Simulation summary

WLiNa3O5 (P-1) / r2SCAN meta-GGA / second-order elastic constant C11: 167 GPa / second-order elastic constant C12: 43.3 GPa / second-order elastic constant C13: 37.2 GPa / second-order elastic constant C22: 164 GPa / second-order elastic constant C23: 39.8 GPa / second-order elastic constant C33: 110 GPa
Pd5GeAs (P4/mmm) / r2SCAN meta-GGA / mean atomic volume: 16 A^3/atom